Simulation summary

At the r²SCAN level, the (103) surface of ErFeIr in Imma shows a work function of 3.60 eV.
At the PBEsol level, the (102) surface of Ca5Ni2Sb in I4/mcm (no spin) shows a work function of 2.98 eV.
According to r²SCAN, the (015) surface of Sr2Rh3P3 in Immm has a work function of 3.67 eV.
According to r²SCAN, the (041) surface plane of intermetallic Th₂HgPb₅ in Pbam has a work function of 3.71 eV.
According to r²SCAN, the (303̄1) surface plane of CaCu5-type Ni₅La has a work function of 3.73 eV. When Ni5La (phase not stated) is measured, the work function is 3.47 eV (1200 to 1450 K, thermionic, at maximum emission current, thermionic emission).
At the r²SCAN level, the (001) surface plane of Nb₃Ta₆Te₂S₃ in P2₁/m shows a work function of 3.68 eV.
At the r²SCAN level, the (111) surface of HfNbSi in P4/nmm shows a work function of 4.32 eV.
At the r²SCAN+D4 level, the (100) surface plane of La₃AlC₃ (lanthanum aluminum carbide) in Pnma shows a work function of 2.51 eV.
According to r²SCAN, the (100) surface of Cu2GaTe3 in Imm2 has a work function of 5.20 eV.
According to r²SCAN, the (10-12) surface of TbNi2Al in P63/mmc (no spin) has a work function of 3.66 eV.
According to r²SCAN+rVV10, the (101̄2) surface plane of Sc₅Si₃ (scandium silicide) in P6₃/mcm has a work function of 3.80 eV.
According to r²SCAN, the (111) surface plane of intermetallic Cr₃Ir₇ in C2/m has a work function of 4.42 eV.
According to r²SCAN, the (201̄) surface plane of Zr₈C₂N₃ in C2/m has a work function of 3.37 eV.
At the r²SCAN level, the (110) surface plane of VAs (vanadium arsenide) in Cmcm shows a work function of 5.03 eV.
According to r²SCAN, the (411) surface plane of Pt₈Ge (platinum germanide) in I4/mmm has a work function of 5.41 eV.
According to LDA, the (011̄2) surface plane of intermetallic TaBe₃ in R3̄m has a work function of 4.43 eV.
According to r²SCAN, the (0001) surface plane of intermetallic Li₂Sc₃Pt₃ in P6₃/mcm has a work function of 3.32 eV.
According to r²SCAN, the (101̄0) surface plane of Ta₂Co₃Si (tantalum cobalt silicide) in P6₃/mmc has a work function of 4.96 eV.
According to r²SCAN, the (303̄1) surface plane of D019 InSc₃ has a work function of 3.66 eV.
According to r²SCAN, the (111) surface plane of intermetallic VZn₂Al in P4/mmm has a work function of 4.66 eV.
At the r²SCAN level, the (312̄) surface plane of Zr₅BN₄ in C2/m shows a work function of 2.67 eV.
According to r²SCAN, the (001) surface plane of intermetallic LiAl₁₂ in I4/mmm has a work function of 4.14 eV.
At the r²SCAN level, the (105) surface plane of intermetallic FeRh₅Al₄ in P4/mmm shows a work function of 4.87 eV.
According to r²SCAN, the (101̄2) surface plane of hexagonal TiB₂ has a work function of 4.06 eV. When TiB2 (P6/mmm) is measured, the work function is 3.95 eV (probably effective work function, thermionic emission).